amorphous SiBCN (hydrogen content 8 at.%, cell composition Si28B24N54C8H10), reaction B-C + NH3 → B-NH2 + H-C of one molecule with one B-C bond, one representative reaction site, r(B–C) = 1.62 Å, first shell of attacked B: 2 N + 1 C, of leaving C: 3 B + 1 Si, at 104°, 113° and 133° from the C–B bond
functional: r2SCAN+rVV10
remark: barely checked against measurements; the glass is a bond-switching model; other bonds change too; this glass's gap and easiest reactions may be those of defects; probably about 0.2 eV too low, to judge by coupled cluster on molecules; includes the molecule's move from another atom, where it may react more easily
activation energy Ea from the lowest-energy pre-reaction state at the bond: 2.91 eV

a-In–Ga–Zn–O with cation ratio In:Ga:Zn = 1:3:6, Ga atom (bonded to 4 O at 1.80 to 1.89 Å) (the higher in coupling of 2 such), defect-free quenched configuration #2
functional: LAK on r2SCAN geometries
remark: such values missed their lab check; a learned potential made the glass
C_Q(⁷¹Ga): 22.7 MHz

tetragonal (P42/nmc) HfO2 with Mg on 3.12% of the cation sites and compensating vacancies on 1.56% of the O sites, clamped to the polar phase's (111) plane at 0% biaxial strain, in its own lowest orientation, one quasi-random Hf31MgO63 cell
functional: HSE06 on r2SCAN+rVV10 geometries
remark: the same calculation in r2SCAN+rVV10 missed its lab check; the tetragonal cell is distorted, and is tetragonal only on average
relative energy with respect to the ferroelectric Pca2_1 film: 48.4 meV per formula unit

gaseous Zr(CH2Ph)Cl3, name: (benzyl)trichlorozirconium
functional: ωB97M-V//ωB97X-D3(BJ)
change in cation energy upon geometry optimization from the neutral structure (cation rearranges): -1.00 eV
energy of the rearranged anion minimum relative to the vertically formed anion: -0.50 eV

gas-phase reaction [Zn(NHMe)2]2 → 2 Zn(NHMe)2
functional: a collision-limit estimate on r2SCAN-D4//PBE0-D3(BJ)
remark: not checked against measurements
log10 of the upper-bound first-order rate constant (s⁻¹) in the high-pressure limit at 200 °C: 3.3
log10 of the upper-bound first-order rate constant (s⁻¹) in the high-pressure limit at 300 °C: 6.1
log10 of the upper-bound first-order rate constant (s⁻¹) in the high-pressure limit at 400 °C: 8.1

monoclinic hafnium oxide, Sn replacing Hf (Sn_{Hf}), charge +1, spin 1/2, about C1 symmetry, nucleus: O with 3 Hf at 2.04 to 2.20 Å, 2.65 Å from the atom with the most spin
functional: HSE06 hybrid DFT
isotropic hyperfine interaction with the oxygen-17 nucleus: -14.4 MHz
A_dip(¹⁷O) (A∥ = A_iso + 2A_dip): -14.5 MHz
CQ(¹⁷O): -1.97 MHz
EFG asymmetry (Vxx − Vyy)/Vzz: 0.78
net unpaired spin inside the atomic Voronoi polyhedron: 0.084 electrons
Ns↑ − Ns↓ in the atom's PAW sphere: 0.002 electrons

gaseous TiOI, name: iodooxotitanium
functional: ωB97X-D3(BJ)
zero point energy (ZPE): 0.089 eV

(2×1)-reconstructed Si(001) with all other surface sites left bare, band of the Si-H stretch of SiH bonded to three Si (one mode per cell) at the reacting site before the step Cl* + H* → HCl(g) (at the two atoms of one dimer (Si-Cl and Si-H)), slab model with a cell area of 2.4 nm²
functional: rev-vdW-DF2
harm. freq.: 2096 cm-1